{"formula": "TiNb2TaSi4", "sg": "Pmm2", "xc": "DFT-PBE", "remark": "doubtful: it includes the strain energy of another functional's geometry", "ΔEf [eV per atom]": -0.35}
{"formula": "VWNb₂O₈", "sg": "Cmm2, #35", "xc": "LAK", "remark": "doubtful: it includes the strain energy of another functional's geometry", "ΔEf [eV per atom]": -2.73}
{"formula": "Ga₂PbO₄", "sg": "Cc, #9", "xc": "MACE-MPA-0 (machine-learned potential)", "ΔEf [eV per atom]": -1.83}
{"formula": "Sr4CoWO8", "sg": "Cmmm", "xc": "PBE+U", "ΔEf [eV per atom]": -2.74}